DFT-r2SCAN run on Hf2Ta2InGa in No. 10, 1 + 1 superlattice finished: mean distance from Ta to its 10 nearest neighbours = 2.958 Å, mean distance from Hf to its 10 nearest neighbours = 3.015 Å